| compound | symmetry | case | method | Bader charge on Co in the most stable configuration [e] | magnetic moment of the cobalt atom in the minimum-energy configuration [μB] | relaxation volume Ω_rel of the lowest-energy state [Å3] | shortest Co–Si interatomic distance in the most stable configuration [angstrom] | shortest Co–Pd interatomic distance in the most stable configuration [angstrom] |
|---|---|---|---|---|---|---|---|---|
| Pd2Si (palladium silicide) | P-62m | Co interstitial migration | r²SCAN | 0.24 | 1.86 | 14.0 | 2.36 | 2.49 |